Computed values

- pristine Mo(110), Cl atom (bonded to 3 Mo of the surface; one of 3 alike) of reacted SiCl4 (split into ClSi (on Mo) and 3 × Cl (on Mo)), surface concentration Γ = 0.89 nm⁻²: r²SCAN+rVV10 (remark: other products may be lower) smallest r(Cl–Mo) to a substrate atom 2.45 angstrom, d_max(Cl–Mo) to the surface 2.62 angstrom, perpendicular height above the outermost heavy atom of the adsorbate-free substrate 2.0 angstrom